formula	symmetry	system	functional	calculated smallest direct gap [eV]	experiment
SnSiO3	R-3	-	DFT-LDA	3.113	-
RbLaTl2I6	R3	-	optB88-vdW	2.793	-
AsNO	Cc	-	hybrid DFT (HSE06)	4.896	-
Ga3BP3As	Amm2	lattice parameters set to Ga3BP3Sb values	HSE12s+SOC	1.504	-
CdGa4P4Se	R3m	lattice parameters set to CdAl4P4Se values	hybrid DFT (HSE06)	2.113	-
ZrSi2O6	Cm	on the lattice of ZrTi2O6	DFT-LDA	3.088	-
alpha-Ga2O3	-	-2.4% isotropic strain within the (10-10) plane	hybrid DFT (HSE06)	5.061	unstrained Ga2O3 (α (corundum), R-3c): smallest direct gap 5.3 eV
CaSnN2O8	C2/m	-	DD-RSH-CAM	6.990	-
PbGe4S2Se3	R3m	-	hybrid DFT (HSE06)	0.846	-
Mg2AuGaSe4	I-42m	under an applied pressure of 2 GPa	MN15	3.410	-
Sr4Sb2O	I4mm	+1.2% isotropic strain within the (001) plane	DFT (PBEsol)	1.033	-
B2NP	Pmn21	+1.8% shear strain between [100] and [010]	GW (G0W0 from HSE06)	1.867	-